First-principles data

| formula | space group | system | method | volume [Å³ per atom] |
|---|---|---|---|---|
| ordered CdS0.2Se0.2Te0.6 | #160 | - | MACE-MPA-0 (machine-learned potential) | 33.3 |
| Ru2NiAl3 | P4/mmm | -0.8% uniaxial strain along [001] | AM05 | 12.7 |
| ordered Zr0.5Ti0.5O2 | #12 | - | MACE-MPA-0 (machine-learned potential) | 13.6 |
| Pt3ZrTeSe7 | #156 | - | r²SCAN+D3(BJ) | 22.8 |
| TaOBr3 | Aem2 | - | r²SCAN+D3(BJ) | 32.6 |
| Fe-Al-Ga compound Fe9Al2Ga | #164 | - | r2SCAN meta-GGA | 12.1 |
| Cu-Rh compound Cu4Rh | #87 | - | r2SCAN meta-GGA | 12.0 |
| V2SSe3 | Pmm2 | - | r²SCAN+D3(BJ) | 19.7 |
| Ga4Al3As7 (gallium aluminum arsenide) | #146 | - | MACE-MPA-0 (machine-learned potential) | 23.5 |
| K2ZrTiO6 | Cm | +0.8% uniaxial strain along [100] | HSE06 hybrid DFT | 13.4 |
| Hf4MoN4 (hafnium molybdenum nitride) | #87 | - | DFT (PBEsol) | 12.1 |
| PtSiCSn | #25 | - | MACE-MPA-0 (machine-learned potential) | 17.2 |
| Hf2PtNiSi4 (hafnium platinum nickel silicide) | #6 | biaxially strained by +0.75% in the (001) plane | DFT (PBEsol) | 14.7 |
| CuSnSb (copper tin antimonide) | #107 | - | r²SCAN+D3(BJ) | 21.6 |
| Ti-Ru-Co-Ni compound Ti4RuCo4Ni | #123 | biaxially strained by +1.5% in the (001) plane | r2SCAN meta-GGA | 12.9 |
| PtNiGeSi | #6 | - | DFT (PBEsol) | 14.0 |